First-principles data

| Formula | System | Theory | Remark | ⁷¹Ga NMR quadrupolar coupling parameter C_Q [MHz] |
|---|---|---|---|---|
| non-crystalline InGaZnO4 formed by cooling at 3 kelvin per picosecond | Ga atom (bonded to 5 O; 3.58 Å from the defect) at an O vacancy holding one H (charge -1; as H on metal; the missing O was bonded to 1 In, 1 Ga and 2 Zn; nearest metals Zn at 1.6 Å, Zn at 1.9 Å, Ga at 2.2 Å, In at 2.6 Å and Ga at 3.0 Å) | HSE06 on r2SCAN geometries | such values missed their lab check; a learned potential made the glass; metals trap two of the electrons, and in HSE06 such forms are almost never as stable as charge +1 | -16.9 |